Simulation summary

1. Ni at the Σ19 symmetric tilt GB with boundary plane (116) and tilt axis [1-10] in bcc Mo, substituted for Mo, areal solute concentration 3.27 atoms/nm²: LAK + Landauer transport (remark: the same calculation in r2SCAN missed its lab check on pure metals' clean boundaries; may not be converged) RA_doped − RA_clean -0.105 fΩ m², resistance–area product (RA) 0.791 fΩ m², mean electron reflection probability 48.6 %, conductance per area from the Landauer formula 0.6139 ×10¹⁵ S/m²
2. amorphous InGaZnO4, O atom (neighbours Ga at 1.87 Å (which has 4 O), Ga at 1.96 Å (5 O), Ga at 2.02 Å (6 O), In at 2.21 Å (6 O)), defect-free, quenched sample 4, 1 eV broadening, energy scale calibrated to ZnO's measured peak: r²SCAN with a full core hole (remark: such values missed their lab check; a learned potential made the glass) onset energy of the oxygen K-edge NEXAFS spectrum at the 0.25 Mb level 532.75 eV, center of gravity of the O K-edge absorption from 528 to 548 eV 539.22 eV, energy position of peak 1 of 2 in the O K-edge X-ray absorption near-edge structure 535.4 eV, E_peak (O K-edge XAS, 2nd of 2 peaks) 540.6 eV
3. Ge:Bi (Fd-3m, [Bi] = 3.4×10²⁰ cm⁻³, 0.781% of Ge sites), neutral dopants in a periodic supercell, undoped r2SCAN lattice parameters, without SOC, CBM taken at L: HSE06 on r²SCAN geometries (remark: not checked against measurements) energy separation of the Γ valley from the lowest conduction band minimum in the undoped crystal -0.041 eV, change with doping in the energy of the zone-centre valley relative to the conduction band edge 0.009 eV, energy of the Δ valley (0.81 of the way from Γ to X) above the conduction band minimum in the undoped host 0.322 eV, Δ(E_valley − E_c), doped minus undoped, for the CB valley at 0.81 of Γ→X 0.007 eV
4. Al (Fm-3m), Pt replacing Al at the coherent twin interface with (111) twin plane: r²SCAN (VASP) (remark: this method missed its lab check) change in fault energy per 1% of sites, estimated for a dilute random solid solution 4.4 mJ/m²